Simulation summary

orthorhombic CN2Ta3 [#38], ε_biax = +1.5% in the (010) plane, all other strains zero by PET-OMAD-S (machine-learned potential) => elastic strain energy 10.82 meV per atom, avg. in-plane stress (+ = tension) 9.766 GPa
cubic diamond (carbon), uniaxial strain ε = -0.5% along [110] by DFT-PBEsol => elastic strain energy 0.557 meV per atom, applied uniaxial stress (σ > 0 for tension) -5.898 GPa
orthorhombic CoGeNa2O4 [#31], ε_biax = +2% in the (100) plane, all other strains zero by DFT-PBEsol (remark: doubtful) => elastic strain energy 5.063 meV per atom
β-cristobalite SiO2 [I-42d], -0.5% biaxial strain in the (001) plane by DFT-PBE => elastic strain energy 0.251 meV per atom, avg. in-plane stress (+ = tension) -0.221 GPa